formula	symmetry	system	theory	remark	result
O dangling bond (backed by one Si) with Cl in place of the O near the interface of SiO2 on the polar faces of 4H-SiC	-	3.3 Å into the amorphous SiO2 from interface 1, the Si face, (0001), of 4H-SiC against SiO2	HISS	one site in one model; not checked against measurements	passivation reaction energy (negative if exothermic) exchanging atoms with Cl2 molecules and O2 molecules (Fermi level at mid-gap of 4H-SiC) -0.53 eV
SiBr4 adsorbed on hydroxylated monoclinic HfO2(-111) with 2.3 × 10¹⁴ terminal and 2.3 × 10¹⁴ bridging OH per cm²	-	coverage 0.76 per nm², reacted: split into SiBr3 (on Hf and O) and Br (on Hf), 1 Br-Si bond opened	HSE06-D3//r2SCAN+rVV10	not checked against measurements; other products may be lower	reactive chemisorption energy, gas-phase reference (negative = exothermic) -3.16 eV
amorphous InGaZnO4 of low density (5.24 g/cm³)	-	O atom (bonded to 3 Zn; 2.93 Å from the defect) at an O vacancy (charge 0; the missing O was bonded to 1 In and 2 Zn; nearest metals Zn at 1.6 Å, In at 1.8 Å, Zn at 2.1 Å, Zn at 3.8 Å and In at 4.0 Å)	r2SCAN	not checked against measurements; a learned potential made the glass; with the core hole its sign may differ	O 1s binding energy shift in the initial-state approximation, relative to the O mean in the pristine film -0.59 eV; initial-state oxygen 1s core-electron binding energy minus that of the same atom without the defect 0.08 eV
aqueous-phase Ge–H scission of Ge(OH)3-H by HF	-	3 further explicit waters, etchant at 1 mol/L, associative path	ωB97M-V/SMD//B3LYP-D4	this method missed its lab check	free energy of the pre-reaction complex with respect to the isolated reactants at 25 °C 23.2 kJ/mol; ΔG_TS1 vs. isolated reactants (Ge–F bond making plus 2 H transfers, T = 25 °C) 45.0 kJ/mol; relative Gibbs energy of the intermediate adduct (25 °C, separated reactants taken as zero) 43.1 kJ/mol; relative Gibbs energy of TS2 (Ge-H cleavage and H transfer, 25 °C, separated reactants = 0) 121.3 kJ/mol; Gibbs free energy of the product complex relative to the separated reactants at 25 °C -6.4 kJ/mol
amorphous phase of In-Ga-Zn-O with 2:1:1 cation stoichiometry	-	O atom (bonded to 1 In and 2 Ga at 1.85 to 2.24 Å), defect-free, quenched sample 2	LAK on r2SCAN geometries	such values missed their lab check; a learned potential made the glass	¹⁷O QCC (C_Q) 4.18 MHz
the V adatom on Al-terminated D022 Al3V(101)	-	ideal cut, lowest-energy termination	r2SCAN + transition-state theory with r2SCAN vibrations	this method missed its lab check on pure metals' adatoms; its lowest form is V on Al's site plus Al adatom; uses lower magnetic states in which it wasn't relaxed; this ideal face wouldn't be stable in equilibrium	log10 of the surface-defect hopping diffusivity in cm²/s at 300 °C, parallel to [010] -14.9; common logarithm of the surface mass-transport product δD (cm³/s) for diffusion along [010] in stoichiometric material at 100 °C -32.4; common logarithm of the surface mass-transport product δD (cm³/s) for diffusion along [010] in stoichiometric material at 300 °C -24.7; common logarithm of the surface mass-transport product δD (cm³/s) for diffusion along [010] in stoichiometric material at 400 °C -22.5
gallium zinc oxide (amorphous, 1 Ga per 1 Zn)	-	Ga atom (neighbours O at 1.81, 1.83, 1.83 and 1.89 Å; nearest metal Zn at 2.81 Å; 6.13 Å from the defect) at an O vacancy holding one H (charge 0; as H on metal; the missing O was bonded to 1 Ga and 2 Zn; nearest metals Zn at 1.5 Å, Zn at 2.1 Å, Ga at 2.7 Å, Ga at 3.0 Å and Ga at 3.4 Å)	r2SCAN	a learned potential made the glass; this form is never the stable one in HSE06	l = 0 component of the spin population in the atom's PAW augmentation sphere 0.004 electrons; p contribution to the atom's net spin in its projector augmented-wave (PAW) sphere 0.004 electrons; d component of the site-projected spin magnetisation (PAW sphere) 0.001 electrons
amorphous phase of In-Ga-Zn-O with 1:2:1 cation stoichiometry	-	O atom (neighbours Ga at 1.90 Å (which has 4 O), Ga at 1.90 Å (4 O), Ga at 1.92 Å (3 O); 2.55 Å from the defect) at an O vacancy (charge +1; the missing O was bonded to 1 In, 1 Ga and 1 Zn; nearest metals Ga at 1.9 Å, Zn at 2.3 Å, In at 2.5 Å, Ga at 3.2 Å and Zn at 3.2 Å)	LAK on r2SCAN geometries	a learned potential made the glass; this form is never the stable one in HSE06	l = 0 component of the spin population in the atom's PAW augmentation sphere 0.011 electrons; p contribution to the atom's net spin in its projector augmented-wave (PAW) sphere 0.054 electrons
H_fcc/Ru(0001) at θ_H = 1	-	N atom (in C6H18N3Sn; bonded to 2 C and Sn, and to Ru of the surface) of reacted Sn(NMe2)4 (split into C6H18N3Sn (on Ru) and C2H7N (with H from the slab, with no bond to the surface)), coverage 0.99 per nm²	r2SCAN on r2SCAN+rVV10 geometries	other products may be lower	ground-state Bader charge of N -1.14 e; final-state partial charge on N from Bader analysis, including the charge of the core hole -1.16 e; Bader electron gain ΔN of the adsorbate in response to core ionization (overestimates the transferred charge) 0.70
SiO2 on Si(001)	-	added F atom (bonded to 1 Si at 1.57 Å; 3.9 Å into the amorphous SiO2 from the interface) at an O dangling bond (backed by one Si) with F in place of the O (charge 0; 3.9 Å into the amorphous SiO2 from the interface) in a stack	HSE06	one small model of the interface	F IAO charge (ground state) -0.54 e
intermediate in the aqueous cleavage of the Si-C bond of Si(OH)3-CH3 (a cluster model of a low-k organosilicate) by NH2O⁻	-	3 further explicit waters, etchant at 1 mol/L, associative path; at this point: adduct	B3LYP-D4/C-PCM	-	Si-C bond distance (bond to the leaving group) 1.885 Å
Br-atom loss on electron ionization of gaseous SnHBr2 (products: SnHBr⁺ + Br + 2 e⁻)	-	-	PBE0-D3(BJ)//ωB97X-D3(BJ)	not checked against measurements	thermochemical reaction threshold ΔE(0 K) 10.89 eV
Mo(110), with half a layer of O in threefold hollows (2×1)	-	Al atom (in AlCl2; bonded to 2 Cl, and to 2 O of the surface) of reacted AlCl3 (split into AlCl2 (on O) and Cl (on Mo)), coverage 0.89 per nm²	RPBE ΔSCF on r2SCAN+rVV10 geometries	not checked against measurements; other products may be lower	ΔBE(Al 2p3/2) vs. Al bonded to 3 Cl in gas-phase AlCl3, after adding the work function Φ of the adsorbate-free surface -2.87 eV
gaseous GaH2(NHMe)⁺	-	doublet, cation of: dihydrido(methylamido)gallium	ωB97X-D3(BJ)	-	distance from central Ga to ligand H 1.534 Å; Ga-N internuclear distance 2.029 Å; angle H-Ga-H 146 deg; smallest hydrogen–gallium–nitrogen angle 106 deg; largest ∠H–Ga–N 108 deg
Si(100)-(2×1) with H-saturated dimers (1 H on each dimer Si)	-	recoil ejection of SiH from the surface, kick 25° from the outward normal at a random open azimuth to the group SiH as a whole, which has 3 Si-Si bonds to the surface and whose Si lies 1.39 Å below the highest atom, 1.18 nm² cell at 0 K, one trajectory after a recoil of 9.44 eV	r2SCAN molecular dynamics	-	potential energy change at 8.13 fs 1.33 eV; potential energy change at 15.65 fs 3.35 eV; potential energy change at 26.82 fs 5.48 eV; potential energy change at 39.85 fs 6.11 eV; potential energy change at 60.15 fs 7.02 eV; potential energy change at 88.4 fs 7.93 eV
Ge3 Ni1 Y1	Cmmm	r2SCAN structure, axes a < c < b	r2SCAN + Boltzmann transport with a constant mean free path	this method missed its lab check; the bands' parts of the mean Hall coefficient nearly cancel, so unequal scattering could change even its sign; so anisotropic that a polycrystal's value can lie far from the mean	Hall carrier concentration nH at 295 K (from the magnitude of the mean RH) 12.3 ×10²² cm⁻³; Hall mobility per nm of mean free path at 295 K 0.239 cm2/V·s
pristine CoSi2(111) terminated by a complete Si–Co–Si triple layer	-	Si atom (in C2H6ClSi; bonded to 2 C and Cl, and to Co of the surface) of reacted SiMe2Cl2 (split into C2H6ClSi (on Co) and Cl (on Co and Si)), coverage 0.91 per nm²	r2SCAN ΔSCF on r2SCAN+rVV10 geometries	its lab check passed, but had no case like this; other products may be lower	BE(Si 2p3/2) relative to the Fermi edge with single-line experimental calibration 99.93 eV; ΔBE(Si 2p3/2) vs. the substrate peak 0.54 eV; initial-state term of ΔEB(Si 2p3/2) relative to the substrate line -0.23 eV; final-state relaxation term in BE(Si 2p3/2) − BE(substrate Si 2p3/2) 0.77 eV
amorphous SiO2 with 4.1 Si-CH3 per nm²	-	C atom (in a molecule with no bond to the surface; bonded to 3 H and N; one of 6 alike) of intact adsorbed HfCp(NMe2)3, coverage 0.69 per nm²	r2SCAN on r2SCAN+rVV10 geometries	one small patch, and a learned potential made the glass	ground-state Bader charge of C 0.37 e; final-state partial charge on C from Bader analysis, including the charge of the core hole -0.76 e; Bader electron gain ΔN of the adsorbate in response to core ionization (overestimates the transferred charge) 0.05; full span of initial-state C 1s XPS shifts within the set of like atoms (highest − lowest) 0.18 eV
gaseous RuF(OH)	-	name: fluoro(hydroxo)ruthenium	CCSD(T)//ωB97X-D3(BJ)	not checked against measurements	vertical ionization potential 9.92 eV; electron affinity at the fixed neutral geometry 1.69 eV; electron affinity (adiabatic) 1.81 eV; VDE of the anion 1.91 eV
dinickel silicide	Pnma	0.2 at.% excess Si	RPBE + transition-state theory with r2SCAN vibrations	the same calculation in r2SCAN missed its lab check on diffusion in compounds; a lower path may exist	Arrhenius activation energy of the c-axis mass-transport diffusion coefficient of complete formula units (not a tracer coefficient) at 300 °C 0.92 eV; base-10 logarithm of the formula-unit diffusion coefficient for net, non-tracer transport parallel to c, in cm²/s, at 100 °C -20.4; base-10 logarithm of the formula-unit diffusion coefficient for net, non-tracer transport parallel to c, in cm²/s, at 300 °C -15.4; base-10 logarithm of the formula-unit diffusion coefficient for net, non-tracer transport parallel to c, in cm²/s, at 400 °C -14.3
transformation of H2O2 plus SiH(OH)2(SiH3) into H2O plus SiH(OH)2(OSiH3) under aqueous conditions	-	undissociated molecules at 1 mol/L in pure water, no explicit solvent	LC-ωPBE-D3(BJ)/SMD//B3LYP-D4	checked against only a few measurements	ΔG of reaction (25 °C) -536.9 kJ/mol
hydroxylated m-ZrO2(-111) slab with 4.5 bridge-bonded OH per nm² of surface	-	C atom (bonded to 3 H and C; one of 2 alike) of intact adsorbed iPrOH, coverage 0.75 per nm²	r2SCAN ΔSCF on r2SCAN+rVV10 geometries	its lab check passed, but had no case like this; a bond of the surface opens	binding energy Eb of the carbon 1s level with respect to the vacuum level of the surface without adsorbates (calibrated to one measured line) 289.84 eV
indium zinc oxide (amorphous, 1 In per 1 Zn)	-	O atom (of a hydroxyl; neighbours In at 2.25 Å (which has 5 O), In at 2.31 Å (5 O), In at 2.50 Å (5 O); H at 0.973 Å; 0.97 Å from the defect) at interstitial H (charge -1; as a hydroxyl; nearest metals In at 2.6 Å, Zn at 2.6 Å, In at 2.6 Å, Zn at 2.7 Å and In at 2.9 Å)	LAK on r2SCAN geometries	such values missed their lab check; a learned potential made the glass; it may ionize in a larger cell; metals trap two of the electrons, and in HSE06 such forms are almost never as stable as charge +1	¹⁷O QCC (C_Q) -6.68 MHz; EFG asymmetry parameter η 0.43
ferroelectric lithium niobate	-	Ta_{Li}	r2SCAN with HSE06 band edges + a polaron self-interaction correction	spin-orbit coupling matters here, and is left out; less sure for a partly filled d or f shell; a charge may not be stable; the host's gap is unsure	ε(3+/4+) − Ev 4.08 eV; Ec − ε(3+/4+) 0.95 eV
SiC	F-43m	Zr on Si's site at the intrinsic stacking fault on (111), charge 0	r2SCAN (VASP)	not checked against measurements	ΔE_seg (site adjacent to the fault plane, nearest position, negative = segregation favored) -0.223 eV; segregation energy at the lowest-energy site near the fault (negative = bound) -0.227 eV; change in the fault energy per 1% of sites (of the Si sites, estimated for a dilute random solution) -6.8 mJ/m²
amorphous In-Ga-Zn oxide (In:Ga:Zn = 10:1:1)	-	O atom (bonded to 3 In and 1 Zn; 2.97 Å from the defect) at interstitial H (charge -1; as H on metal; nearest metals In at 2.0 Å, In at 2.0 Å, In at 2.5 Å, In at 3.0 Å and Zn at 3.1 Å)	LAK on r2SCAN geometries	such values missed their lab check; a learned potential made the glass; usually not the lowest form at this charge	¹⁷O QCC (C_Q) 2.48 MHz
an isolated pair of neutral Fe and Tl atoms	-	lowest electronic state found, relative to the separate atoms	scalar-relativistic r2SCAN	not checked against measurements	V(r = 0.8 Å) 460.6 eV; V(r = 0.9 Å) 284.3 eV
O2(a) → 2 O(a) over Pt(111)	-	-	harmonic transition-state theory on rev-vdW-DF2	this method missed its lab check on barriers	log10 of the rate constant of the forward reaction in s⁻¹ at 200 °C 9.8; log10 of the rate constant of the forward reaction in s⁻¹ at 300 °C 10.4; log10 of the rate constant of the forward reaction in s⁻¹ at 400 °C 10.8; log10 of the reverse rate constant in s⁻¹ at 300 °C, per site at unit coverages -5.4; log10 of the fraction of gas-phase collisions with the surface that lead to reaction at 300 °C -0.1
AlN (wurtzite), Mg content 12.5% and Zr content 12.5% of cation sites	-	stress-free, one quasi-random Al36Mg6Zr6N48 cell	r2SCAN+rVV10	-	effective CN of N 3.8; mean bond length of nitrogen atoms 1.927 Å
non-centrosymmetric orthorhombic HfO2 (Pca2_1) with a cation-site Al fraction of 12.5%, a compensating O-site vacancy fraction of 3.12% and dopant clustering on adjacent sites	-	stress-free, Hf28Al4O62 cell	HSE06 on r2SCAN+rVV10 geometries	not checked against measurements	calculated band-gap energy (counting any defect levels) 5.55 eV
Ni at the coincidence interface of Cu(111) with Ta-terminated WC-type TaN(0001)	-	one solute atom per 0.66 nm², matched at 4:3 surface cells, rotated by 30°, TaN strained by -0.6% and -0.6%	r2SCAN	not checked against measurements; an idealized interface, with no sites tried inside the TaN; the host has moments that may be an artifact; the conductor would break within itself first	ΔE_seg (free surface) for a solute moving from a bulk Cu substitutional site onto the Cu fracture surface, negative if bound 0.03 eV
single interstitial Ru atom in a-ZrO2	-	charge +2, mean over cells' lowest sites	r2SCAN	a learned potential made the glass	net Bader charge of Ru 1.12 e; total magnetic moment 0.7 Bohr magnetons